DD-PBE0 on HSE06 geometries run on alpha-aluminium oxide (R-3c, rhombohedral), complex of C on the O site and Zn on the Al site, charge 0, spin 1/2, about C1 symmetry, nucleus: Al with 6 O at 1.83 to 1.98 Å, 2.89 Å from the atom with the most spin (remark: this charge is never the stable one; the sign means little, as η is near 1) finished: aluminum-27 nuclear quadrupole coupling eQV_zz/h = 3.74 MHz
PBEsol on HSE06 geometries run on wurtzite AlN (P63mc), Hf on Al's site next to a vacancy of N, charge -1, spin 1/2, about C1 symmetry, nucleus: Al with 3 N at 1.93 to 1.95 Å, 2.83 Å from the atom with the most spin finished: aluminum-27 nuclear quadrupole coupling eQV_zz/h = -4.78 MHz, ∫(ρ↑ − ρ↓) dV over the atom's Voronoi cell = 0.155 electrons